formula & symmetry & method & remark & conduction-band effective mass [m₀] \\
\hline
Pb2SnZr3O9 & Cmmm & r²SCAN & doubtful & 0.30 \\